Calculated properties

With HSE, we obtain for one H atom captured by and sitting in an O vacancy of amorphous InGaZnO4 (47 sampled electron trap sites, EF at the CBM) (remark: a learned potential made the glass; not checked against measurements) a proportion of sites with equilibrium charge state +1 of 100 %. Calculations on the gas-phase bond fission of PI2 yielding PI + I with PBE0-D3(BJ)//ωB97X-D3(BJ) (remark: not checked against measurements) yield a bond dissociation energy at 0 K of 2.12 eV. Calculations on Ga_Al in corundum (Al2O3) (defect charge -2, Ga in a relaxed off-site position, scattering by free carriers excluded, 1e20 defects per cm³, at 300 K within the RTA) with PBEsol (partly with r²SCAN force constants) + T-matrix and Boltzmann transport (remark: the same calculation in r2SCAN missed its lab check on dopants that give free carriers; the defect's scattering is probably a little low; may not be converged in the phonon mesh) yield a phonon frequency at 50% cumulative lattice thermal conductivity of 4.2 THz and a cutoff phonon mean free path for 50% accumulation of κ_lat of 38 nm. With r²SCAN, we obtain for an H atom (of a hydroxyl; nearest O at 0.977 and 2.08 Å; its O has Ga at 1.95 Å (which has 4 O), Ga at 1.99 Å (5 O)) at interstitial H (charge +1; as a hydroxyl; nearest metals Ga at 2.5 Å, Ga at 2.5 Å, Zn at 2.6 Å, Zn at 2.9 Å and Ga at 3.1 Å) in Ga-Zn-O in the amorphous phase (Ga:Zn at. ratio 5:1) (remark: such values missed their lab check, which had only other elements; a learned potential made the glass) a ²H NMR quadrupolar coupling parameter C_Q of 0.261 MHz and a quadrupole asymmetry parameter η of 0.04.